| Formula | Space group | System | Theory | Remark | Result |
|---|---|---|---|---|---|
| L10 NiPd | P4/mmm | - | PBEsol+SOC | doubtful: the run may have ended in a false, metastable or unconverged electronic or spin state | density of states N(E) averaged over approximately EF ± 0.4 eV 1.898 states/eV per atom; highest spin magnetic moment among all atomic sites 0.001 Bohr magnetons |
| GaBiS2 | P2/c | - | PBEsol | - | density of states N(E) averaged over approximately EF ± 0.4 eV 0.124 states/eV per atom |
| BaSrAu₄Ag₂Zn₄ | No. 12 | under 1.5 GPa pressure | HSE06 | - | density of states N(E) averaged over approximately EF ± 0.4 eV 0.306 states/eV per atom |
| Ir2Cu2Pd | C2/m | - | LAK | - | density of states N(E) averaged over approximately EF ± 0.4 eV 0.731 states/eV per atom |